Calculated properties

Calculations on orthorhombic LaWO4Cl (No. 62) with r2SCAN yield a B/G of 2.99, a speed of longitudinal sound waves of 4.18 km/s, a shear-wave speed c_s of 2.01 km/s, a Debye sound velocity v_D of 2.26 km/s, a Debye temperature T_D of 267 K and a minimal lattice thermal conductivity (k_min) of 0.72 W/(m·K).

Calculations on tetragonal SrMg9Ir2 intermetallic (No. 141) with r2SCAN yield an average Bader charge of Sr of 1.33 e, an average Bader charge of Mg of 1.08 e and an average Bader charge of Ir of -5.55 e.

Calculations on W8Ru (I4/mmm) with r2SCAN yield an Im ε_inter at ħω = 0.5 eV of 144, an Im ε_inter at ħω = 0.75 eV of 70, an Im ε_inter at ħω = 1 eV of 42, an Im ε_inter at ħω = 1.25 eV of 27, an Im ε_inter at ħω = 1.5 eV of 21 and an Im ε_inter at ħω = 2 eV of 21.

With r²SCAN+U, we obtain for tetragonal potassium zinc manganese fluoride (K3Zn2MnF9) (No. 123) a m*_DOS (electrons) of 0.54 m₀, a N_c at 300 K of 1e+19 cm⁻³, a splitting between the lowest CB and the next like-spin CB of 1.07 eV, a m_h* of 5.4 m₀, a hole density-of-states effective mass of 7.9 m₀ and a hole effective density of states (Nv) at 300 K of 5.6e+20 cm⁻³.

With r2SCAN, we obtain for orthorhombic titanium niobium antimonide (Ti3Nb3Sb2) (No. 25) a mean atomic volume of 18.1 Å^3/atom.

Calculations on triclinic C8H12Cl4N4S2Zn (No. 2) with r²SCAN+rVV10 shifted to the HSE06 gap yield a static refractive index n(0) of 1.78, an electronic contribution to the dielectric constant of 3.18, a n(589 nm) of 1.82, a birefringence in the long-wavelength limit of 0.182, a birefringence at a wavelength of 589 nm of 0.201 and a V_d of 26.

Calculations on trigonal barium bismuth plutonium oxide (BaBiPuO6) (No. 163) with r2SCAN yield a m*_DOS (electrons) of 17 m₀, a N_c at 300 K of 1.8e+21 cm⁻³, a splitting between the lowest CB and the next like-spin CB of 0.00 eV, a m_h* of 3.6 m₀, a hole density-of-states effective mass of 5.8 m₀ and a hole effective density of states (Nv) at 300 K of 3.5e+20 cm⁻³.

Calculations on monoclinic lutetium niobate (LuNbO4) (No. 13) with r2SCAN yield a m_e* at 28° from a of 2.0 m₀, an electron m* at 28° relative to the a–b plane normal of 3.6 m₀ and an electron mass parallel to the b-axis of 4.5 m₀.

Calculations on monoclinic calcium scandium tantalum nitride (Ca3Sc2TaN6) (No. 12) with r2SCAN yield a L* value of 59, a CIE 1976 a* coordinate of -1, a b* value of -3 and a C* of 3.

With r²SCAN+rVV10, we obtain for monoclinic mercury tantalum iodide (HgTaI6) (No. 12) a NN Ta–I separation of 2.73 Å and a NN Hg–I separation of 2.97 Å.

With r2SCAN, we obtain for orthorhombic Sc6NiZn5 intermetallic (No. 65) an occupation n_3d per Sc atom of 2.1, a Sc 3d-band center vs. E_F (occupied states) of -1.68 eV, an occupation n_3d per Ni atom of 8.8, a Ni 3d-band center vs. E_F (occupied states) of -2.06 eV, an occupation n_3d per Zn atom of 9.9 and a Zn 3d-band center vs. E_F (occupied states) of -7.29 eV.

With r²SCAN+U, we obtain for tetragonal magnesium gallium chromium oxide (MgGaCrO4) (No. 91) a total magnetic moment per atom of 0.00 μ_B/atom.